Computed values

Ir(111) surface with a 1/4 ML (2×2) oxygen overlayer in fcc hollow sites, O atom (bonded to H and C; donating an H bond to O) of intact adsorbed acetic acid, coverage 0.98 per nm² by r²SCAN on r²SCAN+rVV10 geometries (remark: at best metastable, as a reacted form is lower) → initial-state Bader charge of O (no core hole) -1.23 e, Bader charge of O with the core hole (hole charge included) -0.76 e, adsorbate Bader electron gain in the core-hole state (overstates charge transfer) 0.46
otherwise Cl-covered Si(001)-2×1, reaction BCl3(g) → BCl2* + Cl* (dissociative adsorption) at the two atoms of one dimer (bare Si and bare Si), 2.36 nm² cell by transition-state theory on r²SCAN+rVV10 (remark: this method missed its lab check on barriers; a barrierless path may exist) → common logarithm of the rate coefficient in s⁻¹ for reaction from the adsorbed state at T = 800 °C 11.5
a-SiO2 surface, OH coverage 4.1 nm⁻², reaction O-H* + O-SiH2I* → (O)2SiH2* + HI (later ligand exchange; following O-H* + SiH2I2 → O-SiH2I* + HI; the grafted Si is bonded to one O of the surface), 1.45 nm² cell by transition-state theory on r²SCAN+rVV10 (remark: this method missed its lab check on barriers; one patch of a glass that a learned potential made) → log₁₀ of the first-order rate constant for barrier crossing at 100 °C, in s⁻¹ 1.7, log₁₀ of the first-order rate constant for barrier crossing at 200 °C, in s⁻¹ 3.6, log₁₀ of the first-order rate constant for barrier crossing at 300 °C, in s⁻¹ 4.9, log₁₀ of the first-order rate constant for barrier crossing at 400 °C, in s⁻¹ 5.8
free-standing (001) slab of polar orthorhombic (Pca21) Hf0.5Zr0.5O2 with 6 cation layers, polar axis c, Hf and Zr in alternate planes, with 1 HF taken up on each face per 26 Å² cell, faces named by its polarization as cut by r²SCAN on r²SCAN+rVV10 geometries (remark: not checked against measurements; the film left that phase as it relaxed, and what it became depends on the search; rough, as the bare film leaves this phase) → [E(slab + n HF) − E(bare slab) − n E(HF)]/n -1.897 eV
H2O(a) + O(a) → 2 OH(a) step at the NbSi2(10-12) surface terminated by Si atoms by harmonic transition-state theory on optB88-vdW//rev-vdW-DF2 (remark: the same calculation in rev-vdW-DF2 missed its lab check on barriers) → log10 of the reverse rate coefficient in s⁻¹ per surface site at 300 °C, for unit coverages of the reacting species 7.1
the reaction Al(Cp)* → Al* + (Cp)* on Al/Rh-terminated RhAl(110) by rev-vdW-DF2 (remark: DFT didn't follow the whole path) → length of the breaking Al-C bond in the transition state 2.56 Å, magnitude of the imaginary vibrational wavenumber at the saddle point, slab kept rigid 81 cm-1, Q_ads^TS (Bader, net) 0.71 e, ZPE correction to the forward barrier -0.08 eV
aqueous-phase scission of the silicon–oxygen bond in Si(OH)3-OSiH3 (a molecular model for SiO2) by the OH⁻ ion, 2 further explicit waters, etchant at 1 mol/L, associative path by r²SCAN-D4/SMD//B3LYP-D4 (remark: this method missed its lab check; the change with temperature is unreliable) → per-bond log10 TST rate (rate in s⁻¹) for 1 M etchant at T = 80 °C 5.3
H-terminated Si(001)-(2×1), reaction Cl(g) + H* → HCl(g) (abstraction by a radical) at a surface Ge atom next to Si, 2.36 nm² cell by r²SCAN+rVV10 → change in zero-point energy from the separated reactants to the separated products -0.02 eV
anatase TiO2 (I41/amd), Cr on Ti's site, in its lowest form at each charge by DD-r²SCAN (remark: the supercell may bias an open shell's anisotropy; not checked against measurements) → formation energy sensitivity to equibiaxial tensile strain in the (001) plane for the defect with charge 0, ∂E_form/∂ε 0 meV/%, minimum ∂E_form/∂ε over orientations, uniaxial tension along [100] with lateral relaxation, charge state 0 -35 meV/%, dE_f/dε for uniaxial stress ∥ [100] (ε > 0 in tension, q = 0, max. over orientations) 35 meV/%
gaseous Fe(C4H6)(CO)2⁻, doublet, anion of: (butadiene)dicarbonyliron by ωB97X-D3(BJ) → minimum center–ligand bond length r(Fe–C) 1.745 Å, center-to-ligand d_max(Fe–C) 2.125 Å, bond angle ∠(C–Fe–C) 97 °, smallest C-Fe-C4H6 angle 124 degrees, largest C-Fe-C4H6 angle 139 degrees
two-atom system of uncharged B and Cd in free space, lowest electronic state found, the interaction energy over the bare nuclei's repulsion by scalar-relativistic r²SCAN (remark: not checked against measurements) → screening function at an interatomic distance of 0.9 Å 0.0170, screening function at an interatomic distance of 1 Å 0.0119, screening function at an interatomic distance of 1.1 Å 0.00854, screening function at an interatomic distance of 1.2 Å 0.00612, screening function at an interatomic distance of 1.3 Å 0.00435, screening function at an interatomic distance of 1.4 Å 0.00304
the reaction CH3N* → CH3* + N* on Ru(0001) by harmonic transition-state theory on rev-vdW-DF2 (remark: this method missed its lab check on barriers) → log10 of the forward rate coefficient in s⁻¹ at 200 °C -1.6, log10 of the forward rate coefficient in s⁻¹ at 300 °C 1.0, log10 of the forward rate coefficient in s⁻¹ at 400 °C 2.9, log10 of the reverse rate coefficient in s⁻¹ per surface site at 300 °C, for unit coverages of the reacting species -2.0